DFT results

Within PBE0@PBE, Rb4HCl3(110) in P4/mmm (t_film = 12.9 Å) is found to have an ionization energy of 5.04 eV. InSn4 in Ccce was studied in DFT (r2SCAN) (remark: doubtful: it includes the strain energy of another functional's geometry), where its E_f equals 0.17 eV/atom. Zr3TiGe4Si4 in C222 was studied in DFT (PBEsol), where its computed band gap equals 0.00 eV. Within DFT (PBE), SrCu2N2(110) in P2/m (t_film = 10.0 Å) is found to have a vacuum work function of 3.63 eV.